Calculated properties

Formula; Space group; System; Functional; Work function φ [eV]
AlFe3Tb2 (11-22) surface; P63/mmc; -; r²SCAN; 3.40
CRe2 (10-10) surface; P63/mmc; -; r²SCAN; 5.06
BaIrMgO6Sr (110) surface; F-43m; -; r²SCAN; 4.93
BaPd2Sb2; P4/nmm; (103) surface; r²SCAN; 3.67
AcBi2Mg2 (01-11) surface; P-3m1; -; r2SCAN+rVV10; 2.91
AuCuSc (130) surface; Cmcm; -; r2SCAN+rVV10; 3.90
MoN3Re4 (0001) surface; P-6m2; -; r²SCAN; 5.76
Cl4Cu2In5O4 (001) surface; Pmmn; -; r²SCAN; 4.80